First-principles data

Compound; Space group; Functional; Remark; Energy relative to the composition-weighted average of LiAg and LaAg in their Pm-3m forms [meV atom⁻¹]
Li-La-Ag compound LiLaAg2; P4/mmm; PW91; doubtful: the cell and its end members may not have kept one structure; 129.1
Li-La-Ag compound LiLa3Ag4; Im-3m; PET-OMAD-S (machine-learned potential); doubtful: the cell and its end members may not have kept one structure; 58.84